DFT results

## C vacancy near the interface of SiO2 on 4H-SiC(11-20), 3.8 Å past interface 2 into 4H-SiC, position bonded to 4 silicon atoms
HSE06 results
remark: one site in one model; a metastable level; a nearby site is lower; a lower state of another sort isn't counted; includes a wider rearrangement of the stack; this method missed its lab check
(+1/0) charge transition level above the VBM of 4H-SiC: 0.93 eV
+1/0 charge-transition level with respect to the 4H-SiC CBM, positive below it: 2.20 eV
thermodynamic transition level ε(+1/0) relative to the valence band maximum of amorphous SiO2: 3.05 eV
CTL (+1/0) depth below the a-SiO2 CBM: 4.42 eV